Calculations on gaseous Ta(NtBu)(NEt2)2⁺ (rearranged, cation of: (tert-butylimido)bis(diethylamido)tantalum) with ωB97M-V//ωB97X-D3(BJ) yield a lowest-energy spin multiplicity of 1. With ωB97M-V//ωB97X-D3(BJ), we obtain for gaseous Ru(NH2)3 (name: triamidoruthenium) a lowest-energy spin multiplicity of 2.